DFT results

PBEsol+D3(BJ)+U run on ordered EuZn2Si1.5Ge0.5 [#38] (remark: doubtful: it includes the strain energy of another functional's geometry) finished: ΔH_mix relative to EuZn2Si2 (I4/mmm) and EuZn2Ge2 (I4/mmm) = 2.179 meV atom⁻¹